Simulation summary

Compound	Space group	Case	Functional	Remark	Result
gallium mononitride	-	diffusion of interstitial zirconium, wurtzite, charge state +2	RPA+ on HSE06's orbitals	this method missed its lab check	hopping barrier within the (0 0 1) plane 1.63 eV
MgGa₂GeN₄	I-42m	gallium vacancy (V_{Ga}), growth conditions giving the lowest defect formation energy	r2SCAN with HSE06 band edges	-	defect formation energy at the valence band maximum (q = +2) 5.50 eV; defect formation energy at the valence band maximum (q = +1) 6.59 eV; defect formation energy at the valence band maximum (q = -2) 10.98 eV; defect formation energy at the valence band maximum (q = -3) 13.74 eV